Formula	Symmetry	Case	Theory	Calculated band gap [eV]	measured
Mg3P2	Pn-3m	(111) surface, 3.5 Å film	PBE	1.17	bulk Mg3P2 (Ia-3): band gap = 1.6 eV (approximate value)